Formula & Symmetry & Functional & Formation energy per atom [eV/atom] \\
\hline
trigonal LiSrPuBr$_{6}$ & P-31c, trigonal & r2SCAN+U & -2.06 \\